Simulation summary

Task: estimate the HSE06 + SOC result for the Si1−xGex (x = 0.5)/Si1−xGex (x = 0.09375) heterojunction, coherently strained to (001)-oriented Si0.5Ge0.5.
Answer: CBO (Si0.90625Ge0.09375 relative to Si0.5Ge0.5) -0.368 eV, VBO (Si0.5Ge0.5 relative to Si0.90625Ge0.09375) 0.219 eV, theoretical energy gap of Si0.5Ge0.5 0.968 eV and theoretical energy gap of Si0.90625Ge0.09375 0.819 eV

Task: estimate the HSE06 + SOC result for In0.375Al0.25Ga0.375As0.5Sb0.5/Al0.9375Ga0.0625As0.0625Sb0.9375 on GaSb(001).
Answer: CBO (Al0.9375Ga0.0625As0.0625Sb0.9375 relative to In0.375Al0.25Ga0.375As0.5Sb0.5) 0.721 eV, VBO (In0.375Al0.25Ga0.375As0.5Sb0.5 relative to Al0.9375Ga0.0625As0.0625Sb0.9375) 0.094 eV, theoretical energy gap of In0.375Al0.25Ga0.375As0.5Sb0.5 0.659 eV and theoretical energy gap of Al0.9375Ga0.0625As0.0625Sb0.9375 1.474 eV

Q: What does HSE06 + SOC give for Ge/Si0.53125Ge0.46875 on Si0.125Ge0.875(110)?
A: The CBO (Si0.53125Ge0.46875 relative to Ge) is -0.143 eV, the VBO (Ge relative to Si0.53125Ge0.46875) is 0.389 eV, the theoretical energy gap of Ge is 0.676 eV and the theoretical energy gap of Si0.53125Ge0.46875 is 0.922 eV.

Q: What does a dielectric-dependent hybrid + SOC give for the LaxBi1−xAlO3 (x = 0.5)/KSbO3 heterojunction, coherently strained to (001)-oriented NdGaO3 (remark: this method failed a lab check: barrier for electrons)?
A: The CBO (KSbO3 relative to La0.5Bi0.5AlO3) is -3.512 eV.